DFT results

Q: What does PBE give for full-Heusler GeLiPd2?
A: The mean density of states in a window of roughly ±0.2 eV centred on E_F is 0.459 states/eV per atom, the mean carrier speed at the Fermi energy is 7.016 10⁵ m/s, the intraband plasma frequency ω_p (isotropic average) is 6.793 eV and the direction-averaged resistivity scaling figure of merit (ρ_0λ) is 8.099 10⁻¹⁶ Ω m².